| Compound | Space group | Case | Theory | Remark | Result |
|---|---|---|---|---|---|
| Al₂Te₅ | C2/m | substitutional indium impurity at the aluminum site (In_Al), 1 out of 10 | HSE06+D3(BJ) | - | calculated widest band gap in the vicinity of the Fermi level 1.163 eV; calculated energy gap between occupied and unoccupied states 1.163 eV |
| W₂Al | P3̄m1 | - | DFT (PBEsol) | - | average DOS within approximately ±0.2 eV of the Fermi level 0.503 states/eV per atom; Fermi-surface average of v_F 5.890 10⁵ m/s; arithmetic mean of the Voigt and Reuss shear moduli 99.65 GPa; VRH-averaged elastic modulus E 263.1 GPa; C11 415.8 GPa; C12 199.1 GPa |
| Ti3V2C5 | C2/m | (010) surface, 8.4 Å film | DFT (PBEsol) | - | calculated band gap 0.00 eV |
| (112̄0) Ta₃NbC₂N₂ surface | P6̄m2 | 4.5 Å thick film | HSE03 | doubtful: it includes the strain energy of another functional's geometry | γ_surf 3.07 J/m2 |
| (010) NbW₂Mo surface | Immm | 9.0 Å thick film | hybrid DFT (HSE06) | - | calculated band gap 0.00 eV |
| ThIrSi3 | I4mm | (100) surface, 4.2 Å film | DFT (PBEsol) | - | average DOS within approximately ±0.2 eV of the Fermi level 0.487 states/eV per atom |
| ST12 Si | - | - | BEEF-vdW | - | median of the optical transition energies 3.014 eV |
| SiC | R3m | sheet, number of layers: 1 | r2SCAN+rVV10 | - | reciprocal of the direction-averaged inverse hole effective mass 0.480 m_e |
| (112̄0) MgCdSSe surface | P3m1 | 4.2 Å thick film | hybrid DFT (HSE06) | - | calculated min. direct gap 3.701 eV |
| InGaS2 | P21/m | (010) surface, 5.5 Å film | HISS | - | ionization energy 5.67 eV |
| YB₆ | Pm3̄m | substitutional aluminum impurity at the boron site (Al_B), 1 out of 24 | DFT (PBEsol) | - | substitution energy 3.40 eV |
| (110) Y₃Ag₂In surface | P4/mmm | 7.6 Å thick film | DFT (PBEsol) | - | γ_surf 1.11 J/m2 |
| Zr₄InN₂ | Cmcm | neutral nitrogen-site vacancy (V_N), 28-site supercell, all Δμ = 0 relative to the elemental phases | DFT (r2SCAN) | - | formation enthalpy 4.29 eV |
| (001) Ag₂SO₃ surface | P2₁/c | 14.1 Å thick film | DFT (PBEsol) | - | ionization energy 6.07 eV |
| (112̄0) Pb₂SnSTe₂ surface | P3̄m1 | 4.4 Å thick film | DFT (r2SCAN) | - | γ_surf 0.19 J/m2 |
| Ca₂RuCuZn₆ | C2/m | - | hybrid DFT (HSE06) | - | calculated band gap 0.00 eV |